First-principles data

Si(111):H, one H on each top Si atom, after substituting F for 2.6 H per nm², removal of one surface atom as SiF2(g), periodic surface cell, 1.15 nm² in area / r²SCAN+rVV10 (remark: not checked against measurements; an upper bound) / removal energy (at the easiest site found, with any ligands taken from the surface): 5.90 eV
pristine Ru(0001), reaction [C2H3O2]* + TiCl4 → Cl* + [C2H3O2]TiCl3* at a full inhibitor layer of acetic acid (bound by AcOH → C2H3O2* + ½ H2; 7.6 per nm²), A = 1.57 nm², P = 10 Pa / transition-state theory on optB88-vdW//r²SCAN+rVV10 (remark: not checked against measurements; a chelated product may be lower; a product has no bond to the surface, and might desorb; with estimated vibrations) / log10 of the reverse rate constant in s⁻¹ (250 °C): -10.5
a shorted capacitor of wurtzite Al0.67Sc0.33N (0001) between Pt(111) electrodes, 8 cation planes thick, ordered alloy with zigzag chains of the rarer cation, fcc Pt strained to fit the film, abrupt single-domain model, with 1/3 N removed for each outermost cation at its top interface, polarized away from the top interface, planes counted from the interface that the polarization points away from / r²SCAN+rVV10 (remark: not checked against measurements) / out-of-plane polar cation-anion offset in cation plane 8: 0.57 Å
the reactant complex of the gas-phase protolysis MoOCl4 + HCOOH → MoO(HCOO)Cl3 + HCl, singlet / ωB97X-D3(BJ) / Mo-Cl distance (bond that the reaction breaks): 2.37 Å / Mo-Cl Mayer bond order (bond that the reaction breaks): 0.90 / H-O distance (bond that the reaction breaks): 0.99 Å / H-O Mayer bond order (bond that the reaction breaks): 0.89 / Mo-O distance (bond that the reaction forms): 2.40 Å / Mo-O Mayer bond order (bond that the reaction forms): 0.23
fluorinated β-Ga₂O₃(010) with 11.6 F/nm², reaction Ga* + 3 F* + iPrOH(g) → Ga vacancy + GaF2(OiPr)(g) + HF(g) at a top Ga atom (originally bonded to 3 F and 2 O), periodic surface cell, 1.37 nm² in area / r²SCAN+rVV10 (remark: this method missed its lab check on which materials etch; the surface is metastable, as it has a lower form) / overall reaction energy per atom removed: 5.09 eV
vacancy of S in free-standing monolayer MoS2 (2H) under 2% biaxial compression / DFT-HSE06 (remark: such sites, shapes and spins missed their lab check) / net spin moment (charge +1): 1 μB / net spin moment (charge 0): 0.0 μB / net spin moment (charge -1): 1 μB
gaseous NS, name: nitrogen monosulfide / CCSD(T)//ωB97X-D3(BJ) (remark: not checked against measurements) / vertical ionization energy: 8.85 eV / adiabatic ionization energy: 8.83 eV / vertical electron affinity: 0.93 eV / anion vertical detachment energy: 1.30 eV
ordered Ga₀.₁₂₅Al₀.₈₇₅N (Cm, monoclinic), Mg_Ga, alloy with ordered site occupancies / DFT-HSE06 / distance from the Mg atom to its nearest neighbour, N (charge 0): 1.99 Å / displacement of the Mg atom from the lattice site (charge 0): 0.11 Å / distance from the Mg atom to its nearest neighbour, N (charge -1): 2.02 Å / displacement of the Mg atom from the lattice site (charge -1): 0.02 Å